substitutional fluorine impurity (F_O) in amorphous InGaZnO4, oxygen site, original nearest neighbors: Zn 1.91 Å, In 2.09 Å, In 2.18 Å, In 2.27 Å
functional: HISS
remark: a learned potential made the glass; not checked against measurements; one site in one model
Fermi level, counted upwards from the conduction band minimum, at which the ion takes two electrons and parts into a neutral O vacancy and a distant ion (charge +1): -0.10 eV